Simulation summary

A-lanthana, Ge_La-Y_La associate, charge 0, spin 1/2, about Cs symmetry, nucleus: La with 7 O at 2.38 to 2.78 Å, 3.93 Å from the atom with the most spin, mean of 2 alike | r2SCAN on HSE06 geometries (remark: this charge is never the stable one; the isotropic part lacks core polarization) | ¹³⁹La Fermi contact hyperfine coupling: 7.74 MHz | anisotropic HF constant b of ¹³⁹La (defined by A∥ = a + 2b): 1.22 MHz
HZO (HfZrO4) (space group Pc), La_Hf-Si_Hf associate, polar orthorhombic phase, Hf and Zr in alternate (001) planes, charge 0, spin 1/2, about C1 symmetry, nucleus: La with 8 O at 2.32 to 2.91 Å, part of the defect, 4.56 Å from the atom with the most spin | DD-PBE0 on HSE06 geometries (remark: a lower, rearranged state exists; the isotropic part lacks core polarization) | ¹³⁹La Fermi contact hyperfine coupling: 29.3 MHz | anisotropic HF constant b of ¹³⁹La (defined by A∥ = a + 2b): 9.15 MHz